First-principles data

Formula	Case	Theory	Remark	Result
the gas-phase dissociative electron attachment e⁻ + GeH3(SiMe3) → GeH2(SiMe3) + H⁻	-	CCSD(T)//ωB97X-D3(BJ)	not checked against measurements	thermochemical reaction threshold ΔE(0 K) 2.74 eV
N adsorbed on Ru(10-10)	N coverage 1.4 atoms/nm², lowest-energy site	r2SCAN+rVV10 on rescaled rev-vdW-DF2 geometries	the same calculation in rev-vdW-DF2 missed its lab check on pure metals	adsorption energy for NH3(g) + * → N* + 3/2 H2(g) (negative if exothermic) 0.19 eV